FeIr2Zn [P4/mmm]
functional: PBEsol
lattice constant a: 2.714 Å
lattice constant c: 7.113 Å